DFT results

compound & symmetry & case & functional & result \\
\hline
Co4RbTe4 & No. 12 & - & r²SCAN & enthalpy of formation -0.2 eV/atom \\
La4Al3 & P6/mmm & - & r²SCAN & lowest Drude plasma frequency in any crystal direction 3.11 eV; plasma frequency maximized over polarization directions 3.12 eV; √⟨v_F²⟩ 3.33 10⁵ m/s; electron mean free path–resistivity product λρ_0 18.7 10⁻¹⁶ Ω m²; ρλ figure of merit along the optimum axis 17.2 10⁻¹⁶ Ω m²; worst-axis ρλ product 19.6 10⁻¹⁶ Ω m² \\
Cu2TlAsS4 & No. 40 & - & HSE & magnetization M 0.0 μB/atom \\
Cd2Te3O8 & No. 1 & (101) slab & r²SCAN & surface energy σ 0.3 J m-2 \\